DFT results

r2SCAN predicts that RbB6H (space group Pm-3m) has a density of 3.01 g/cm³, an energy above competing phases of 530 meV/atom and a cohesive energy of 4.62 eV/atom.

r2SCAN+rVV10 predicts that Cs2NiO3 (space group C2/m) has a density of 4.86 g/cm³ and a cohesive energy of 3.80 eV/atom.